Calculated properties

Li2Mn2Te3 (P-3m1) by r²SCAN+rVV10 => energy gain of the lowest magnetic state found (collinear or noncollinear) over the trial's own order 8.1 meV per magnetic atom, energy gain of noncollinear order at fixed geometry 6.3 meV per magnetic atom, angle between the nearest non-collinear spins 120 deg, noncollinear stabilization energy relative to the most stable collinear configuration 6.8 meV per magnetic atom, energy gain of noncoplanar order over the lowest coplanar or collinear state 0.0 meV per magnetic atom, energy gain of the most stable spin configuration, collinear or otherwise, over ferromagnetic alignment 91 meV per magnetic atom
Ca3FeRhO6 (R-3c) by r²SCAN+U => energy gain of the lowest magnetic state found (collinear or noncollinear) over the trial's own order 0.0 meV per magnetic atom, energy gain of noncollinear order at fixed geometry 0.0 meV per magnetic atom, noncollinear stabilization energy relative to the most stable collinear configuration 0.0 meV per magnetic atom, energy gain of noncoplanar order over the lowest coplanar or collinear state 0.0 meV per magnetic atom, energy gain of the most stable spin configuration, collinear or otherwise, over ferromagnetic alignment 2 meV per magnetic atom, magnetisation μ₀M with spins free to rotate 0.00 T
BaSr2Cu3O6 (P6/mmm) by r²SCAN+U => energy gain of the lowest magnetic state found (collinear or noncollinear) over the trial's own order 7.0 meV per magnetic atom, energy gain of noncollinear order at fixed geometry 8.5 meV per magnetic atom, angle between the nearest non-collinear spins 120 deg, noncollinear stabilization energy relative to the most stable collinear configuration 7.0 meV per magnetic atom, energy gain of noncoplanar order over the lowest coplanar or collinear state 0.0 meV per magnetic atom, energy gain of the most stable spin configuration, collinear or otherwise, over ferromagnetic alignment 109 meV per magnetic atom
La2Fe3O7 (P2_1) by r2SCAN => energy gain of the lowest magnetic state found (collinear or noncollinear) over the trial's own order 45.6 meV per magnetic atom, energy gain of noncollinear order at fixed geometry 0.0 meV per magnetic atom, noncollinear stabilization energy relative to the most stable collinear configuration 0.0 meV per magnetic atom, energy gain of noncoplanar order over the lowest coplanar or collinear state 0.0 meV per magnetic atom, energy gain of the most stable spin configuration, collinear or otherwise, over ferromagnetic alignment 179 meV per magnetic atom, magnetisation μ₀M with spins free to rotate 0.00 T
CoMnSc2O6 (P31m) by r²SCAN+U => energy gain of the lowest magnetic state found (collinear or noncollinear) over the trial's own order 4.7 meV per magnetic atom, energy gain of noncollinear order at fixed geometry 5.0 meV per magnetic atom, angle between the nearest non-collinear spins 120 deg, noncollinear stabilization energy relative to the most stable collinear configuration 4.7 meV per magnetic atom, energy gain of noncoplanar order over the lowest coplanar or collinear state 0.0 meV per magnetic atom, energy gain of the most stable spin configuration, collinear or otherwise, over ferromagnetic alignment 31 meV per magnetic atom
CaCu3O4 (Pm-3n) by r²SCAN+U => energy gain of the lowest magnetic state found (collinear or noncollinear) over the trial's own order 0.0 meV per magnetic atom, energy gain of noncollinear order at fixed geometry 1.2 meV per magnetic atom, noncollinear stabilization energy relative to the most stable collinear configuration 0.0 meV per magnetic atom, energy gain of noncoplanar order over the lowest coplanar or collinear state 0.0 meV per magnetic atom, energy gain of the most stable spin configuration, collinear or otherwise, over ferromagnetic alignment 74 meV per magnetic atom, magnetisation μ₀M with spins free to rotate 0.00 T
MnTiN2 (P3m1) by r2SCAN => energy gain of the lowest magnetic state found (collinear or noncollinear) over the trial's own order 36.6 meV per magnetic atom, energy gain of noncollinear order at fixed geometry 53.7 meV per magnetic atom, angle between the nearest non-collinear spins 120 deg, noncollinear stabilization energy relative to the most stable collinear configuration 36.6 meV per magnetic atom, energy gain of noncoplanar order over the lowest coplanar or collinear state 0.0 meV per magnetic atom, energy gain of the most stable spin configuration, collinear or otherwise, over ferromagnetic alignment 527 meV per magnetic atom
CaCuO2 (P6122) by r²SCAN+U => energy gain of the lowest magnetic state found (collinear or noncollinear) over the trial's own order 10.8 meV per magnetic atom, energy gain of noncollinear order at fixed geometry 6.6 meV per magnetic atom, angle between the nearest non-collinear spins 120 deg, noncollinear stabilization energy relative to the most stable collinear configuration 6.2 meV per magnetic atom, energy gain of noncoplanar order over the lowest coplanar or collinear state 0.0 meV per magnetic atom, energy gain of the most stable spin configuration, collinear or otherwise, over ferromagnetic alignment 133 meV per magnetic atom
MgMnTc2O6 (R3) by r²SCAN+U => energy gain of the lowest magnetic state found (collinear or noncollinear) over the trial's own order 3.6 meV per magnetic atom, energy gain of noncollinear order at fixed geometry 3.0 meV per magnetic atom, noncollinear stabilization energy relative to the most stable collinear configuration 3.6 meV per magnetic atom, energy gain of noncoplanar order over the lowest coplanar or collinear state 0.0 meV per magnetic atom, energy gain of the most stable spin configuration, collinear or otherwise, over ferromagnetic alignment 136 meV per magnetic atom
Cu2FeRh3O7 (R3m) by r²SCAN+U => energy gain of the lowest magnetic state found (collinear or noncollinear) over the trial's own order 24.2 meV per magnetic atom, energy gain of noncollinear order at fixed geometry 24.6 meV per magnetic atom, angle between the nearest non-collinear spins 120 deg, noncollinear stabilization energy relative to the most stable collinear configuration 21.1 meV per magnetic atom, energy gain of noncoplanar order over the lowest coplanar or collinear state 0.0 meV per magnetic atom, magnetisation μ₀M with spins free to rotate 0.00 T
ThMo2Tc3O14 (R-3m) by r²SCAN+U => energy gain of the lowest magnetic state found (collinear or noncollinear) over the trial's own order 1.9 meV per magnetic atom, energy gain of noncollinear order at fixed geometry 22.2 meV per magnetic atom, angle between the nearest non-collinear spins 120 deg, noncollinear stabilization energy relative to the most stable collinear configuration 1.9 meV per magnetic atom, energy gain of noncoplanar order over the lowest coplanar or collinear state 1.9 meV per magnetic atom, energy gain of the most stable spin configuration, collinear or otherwise, over ferromagnetic alignment 158 meV per magnetic atom
Cs2Ag4CdFe6F26 (C2/m) by r2SCAN => energy gain of the lowest magnetic state found (collinear or noncollinear) over the trial's own order 11.0 meV per magnetic atom, energy gain of noncollinear order at fixed geometry 10.1 meV per magnetic atom, noncollinear stabilization energy relative to the most stable collinear configuration 11.0 meV per magnetic atom, energy gain of noncoplanar order over the lowest coplanar or collinear state 0.0 meV per magnetic atom, energy gain of the most stable spin configuration, collinear or otherwise, over ferromagnetic alignment 89 meV per magnetic atom
LaCuO3 (Fd-3m) by r²SCAN+U => energy gain of the lowest magnetic state found (collinear or noncollinear) over the trial's own order 0.0 meV per magnetic atom, energy gain of noncollinear order at fixed geometry 0.0 meV per magnetic atom, noncollinear stabilization energy relative to the most stable collinear configuration 0.0 meV per magnetic atom, energy gain of noncoplanar order over the lowest coplanar or collinear state 0.0 meV per magnetic atom, energy gain of the most stable spin configuration, collinear or otherwise, over ferromagnetic alignment 73 meV per magnetic atom, magnetisation μ₀M with spins free to rotate 0.00 T
FeIn2O4(OH) (P3m1) by r²SCAN+rVV10 => energy gain of the lowest magnetic state found (collinear or noncollinear) over the trial's own order 11.5 meV per magnetic atom, energy gain of noncollinear order at fixed geometry 19.7 meV per magnetic atom, angle between the nearest non-collinear spins 120 deg, noncollinear stabilization energy relative to the most stable collinear configuration 11.5 meV per magnetic atom, energy gain of noncoplanar order over the lowest coplanar or collinear state 0.0 meV per magnetic atom, energy gain of the most stable spin configuration, collinear or otherwise, over ferromagnetic alignment 288 meV per magnetic atom
WMoO4 (Cmmm) by r²SCAN+U => energy gain of the lowest magnetic state found (collinear or noncollinear) over the trial's own order 0.0 meV per magnetic atom, energy gain of noncollinear order at fixed geometry 0.0 meV per magnetic atom, noncollinear stabilization energy relative to the most stable collinear configuration 0.0 meV per magnetic atom, energy gain of noncoplanar order over the lowest coplanar or collinear state 0.0 meV per magnetic atom, energy gain of the most stable spin configuration, collinear or otherwise, over ferromagnetic alignment 0.0 meV per magnetic atom, magnetisation μ₀M with spins free to rotate 0.66 T
CaCu3HfTc3O12 (P2_1/m) by r²SCAN+U => energy gain of the lowest magnetic state found (collinear or noncollinear) over the trial's own order 9.1 meV per magnetic atom, energy gain of noncollinear order at fixed geometry 9.8 meV per magnetic atom, angle between the nearest non-collinear spins 100 deg, noncollinear stabilization energy relative to the most stable collinear configuration 9.1 meV per magnetic atom, energy gain of noncoplanar order over the lowest coplanar or collinear state 0.0 meV per magnetic atom, magnetisation μ₀M with spins free to rotate 0.11 T
Fe3Sc2GaO9 (P-3c1) by r²SCAN+U => energy gain of the lowest magnetic state found (collinear or noncollinear) over the trial's own order 15.5 meV per magnetic atom, energy gain of noncollinear order at fixed geometry 19.6 meV per magnetic atom, angle between the nearest non-collinear spins 120 deg, noncollinear stabilization energy relative to the most stable collinear configuration 15.5 meV per magnetic atom, energy gain of noncoplanar order over the lowest coplanar or collinear state 0.0 meV per magnetic atom, energy gain of the most stable spin configuration, collinear or otherwise, over ferromagnetic alignment 222 meV per magnetic atom
CuMoO3 (R-3m) by r²SCAN+U+rVV10 => energy gain of the lowest magnetic state found (collinear or noncollinear) over the trial's own order 0.0 meV per magnetic atom, energy gain of noncollinear order at fixed geometry 0.0 meV per magnetic atom, noncollinear stabilization energy relative to the most stable collinear configuration 0.0 meV per magnetic atom, energy gain of noncoplanar order over the lowest coplanar or collinear state 0.0 meV per magnetic atom, energy gain of the most stable spin configuration, collinear or otherwise, over ferromagnetic alignment 7 meV per magnetic atom, magnetisation μ₀M with spins free to rotate 0.00 T
Li6Mn4TeF12 (I-43m) by r²SCAN+U => energy gain of the lowest magnetic state found (collinear or noncollinear) over the trial's own order 0.0 meV per magnetic atom, energy gain of noncollinear order at fixed geometry 0.0 meV per magnetic atom, noncollinear stabilization energy relative to the most stable collinear configuration 0.0 meV per magnetic atom, energy gain of noncoplanar order over the lowest coplanar or collinear state 0.0 meV per magnetic atom, energy gain of the most stable spin configuration, collinear or otherwise, over ferromagnetic alignment 4 meV per magnetic atom, magnetisation μ₀M with spins free to rotate 0.00 T
Ba7Ir6O19 (C2/m) by r2SCAN => energy gain of the lowest magnetic state found (collinear or noncollinear) over the trial's own order 3.4 meV per magnetic atom, energy gain of noncollinear order at fixed geometry 0.0 meV per magnetic atom, noncollinear stabilization energy relative to the most stable collinear configuration 0.0 meV per magnetic atom, energy gain of noncoplanar order over the lowest coplanar or collinear state 0.0 meV per magnetic atom, energy gain of the most stable spin configuration, collinear or otherwise, over ferromagnetic alignment 10 meV per magnetic atom, magnetisation μ₀M with spins free to rotate 0.00 T
Bi5Mn7O18 (P-1) by r2SCAN => energy gain of the lowest magnetic state found (collinear or noncollinear) over the trial's own order 3.8 meV per magnetic atom, energy gain of noncollinear order at fixed geometry 1.6 meV per magnetic atom, noncollinear stabilization energy relative to the most stable collinear configuration 3.8 meV per magnetic atom, energy gain of the most stable spin configuration, collinear or otherwise, over ferromagnetic alignment 26 meV per magnetic atom
BiMnO3 (P6_3cm) by r²SCAN+rVV10 => energy gain of the lowest magnetic state found (collinear or noncollinear) over the trial's own order 4.4 meV per magnetic atom, energy gain of noncollinear order at fixed geometry 4.4 meV per magnetic atom, angle between the nearest non-collinear spins 120 deg, noncollinear stabilization energy relative to the most stable collinear configuration 4.4 meV per magnetic atom, energy gain of noncoplanar order over the lowest coplanar or collinear state 0.0 meV per magnetic atom, energy gain of the most stable spin configuration, collinear or otherwise, over ferromagnetic alignment 37 meV per magnetic atom
Li8Mn3Si4O15 (Cm) by r²SCAN+U => energy gain of the lowest magnetic state found (collinear or noncollinear) over the trial's own order 20.1 meV per magnetic atom, energy gain of noncollinear order at fixed geometry 17.6 meV per magnetic atom, angle between the nearest non-collinear spins 119 deg, noncollinear stabilization energy relative to the most stable collinear configuration 20.1 meV per magnetic atom, energy gain of noncoplanar order over the lowest coplanar or collinear state 0.0 meV per magnetic atom, energy gain of the most stable spin configuration, collinear or otherwise, over ferromagnetic alignment 202 meV per magnetic atom
Ag2FeSbC2O4F12 (Cm) by r²SCAN+rVV10 => energy gain of the lowest magnetic state found (collinear or noncollinear) over the trial's own order 0.0 meV per magnetic atom, energy gain of noncollinear order at fixed geometry 0.0 meV per magnetic atom, noncollinear stabilization energy relative to the most stable collinear configuration 0.0 meV per magnetic atom, energy gain of noncoplanar order over the lowest coplanar or collinear state 0.0 meV per magnetic atom, energy gain of the most stable spin configuration, collinear or otherwise, over ferromagnetic alignment 0.0 meV per magnetic atom, magnetisation μ₀M with spins free to rotate 0.17 T